Calculated properties

Ba2RuN3 (space group Cmce) by r2SCAN meta-GGA -> site moments (Ru) 0.29 μB